r2SCAN+rVV10 predicts that the band of the Si-O stretch of OH bonded to Si (mixed with the bend of OH bonded to Si; the lower in wavenumber of 2 such; one mode per cell) at the reacting site before the step O-HfCl2(OH)* + H2O → O-HfCl(OH)2* + HCl (earlier: HfCl4 binds at O-H and loses Cl as HCl, then H2O replaces the grafted group's Cl with OH, releasing HCl) on low-cristobalite SiO₂(101) (single-silanol coverage: 4.9 nm⁻²) (cell area 1.6 nm²) has an avg. bond length (stretching bonds) of 1.614 Å, a longitudinal interatomic force constant (Cartesian IFC) of the bond of 28.0 eV/Å² and a relative contribution of the named vibration to the band of 38 %.